When W_Ti in CHf2N2Ti [I4mm] (substituted fraction x = 1/5) is calculated with DFT (PBE) (remark: doubtful: it includes the strain energy of another functional's geometry), the substitutional energy is 3.02 eV.
When Sn substituting for Sb in Sb2Se2Te [R-3m] (under +3% of biaxial strain in the (0001) plane (on the ordered crystal's own axes), 1 in 14) is calculated with PBE+D3 (remark: doubtful: it includes the strain energy of another functional's geometry), the substitutional energy is -0.35 eV.
When N_O in beta-cristobalite O2Si [I-42d] (substituted fraction x = 1/16) is calculated with DFT (r2SCAN), the substitutional energy is 5.27 eV.
We ran DFT (PBE) on Te substituting for S in galena (PbS) [Fm-3m] (1 in 16) and found that its substitutional energy is 0.66 eV.
When As_Si (site 1 of 5) in ordered CoNiSi3.5Ge0.5 [Fmm2] (substituted fraction x = 1/14) is calculated with PET-OMAD-S (machine-learned potential), the substitutional energy is 0.99 eV.
We ran DFT (PBE) on In_Cd in CdGeP2 chalcopyrite (substituted fraction x = 1/8) (remark: doubtful: it includes the strain energy of another functional's geometry) and found that its substitutional energy is 0.52 eV.
We ran r2SCAN+rVV10 on Al_Te (3-fold site) in Br2O11Te6 [Cmcm] (substituted fraction x = 1/12) (remark: doubtful: it includes the strain energy of another functional's geometry) and found that its substitutional energy is -2.47 eV.
When C substituting for N (site 4 of 4) in Sn3N4 [P31c] (1 in 16) is calculated with SevenNet-0 (machine-learned potential), the substitutional energy is 2.49 eV.